Within transition-state theory on optB88-vdW//r2SCAN+rVV10 (no better than guessing on published processes), the initial uptake of HfI4 after the inhibitor 3-hexyne (100 Pa; a layer with a one-molecule gap in each cell wherever it stays) on bare W(110) versus amorphous SiO2 with 4.1 OH per nm² (precursor at 10 Pa) (remark: r2SCAN+rVV10 missed its lab check on sticking probabilities; first steps on ideal surfaces, not a film's selectivity; one patch of a glass that a learned potential made; the reference surface relaxed to a lower form; the slab has a lower form; this approach missed its lab check on selectivity; uptake on W(110) may be too high) is found to have a log10[uptake rate on W(110) / uptake rate on SiO₂] at 150 °C of 0.0 and a log10[uptake rate on W(110) / uptake rate on SiO₂] at 250 °C of -0.5.